Task: estimate the GGA-PBE result for Bi2FeAlO6 (P4/mmm).
Answer: unit cell dimension a 3.804 Å, unit-cell parameter c 7.702 Å, mass density 8.893 g/cc and average nearest-neighbor distance ⟨d_NN⟩ 2.059 Å

Q: What does MACE-MPA-0 (machine-learned potential) give for Ge2STe (R3m) (+1.5% (10-10) biaxial strain, out-of-plane dimension fixed)?
A: The energy difference ΔE with respect to the unstrained lattice is 2.421 meV per atom and the half-trace of the in-plane stress tensor (compression negative) is 1.003 GPa.

Q: What does r²SCAN give for CrN (Fm-3m) (keeping the NbN lattice) (remark: doubtful)?
A: The density of states within about 0.2 eV of the Fermi energy is 0.109 states/eV per atom.

Task: estimate the GGA-PBEsol result for a 2D slab of In3GaS4 (-1% in-plane biaxial strain) (remark: doubtful).
Answer: min. Ga–1NN distance 2.344 Å

Task: estimate the GGA-PBEsol result for GaB2N2P (Cm).
Answer: theoretical energy band gap 0.81 eV

Q: What does GGA-PBE give for GaAl6BN8 (P-42m)?
A: The unit cell dimension a is 4.333 Å, the unit-cell parameter c is 8.625 Å, the mass density is 3.635 g/cc and the average nearest-neighbor distance ⟨d_NN⟩ is 1.821 Å.

Task: estimate the HSE06@PBE result for a sheet of WMoSe4.
Answer: theoretical energy band gap 2.00 eV

Q: What does r2SCAN+D3(BJ) give for HfSnS4 (P3m1)?
A: The average electron effective mass is 0.57 m_0.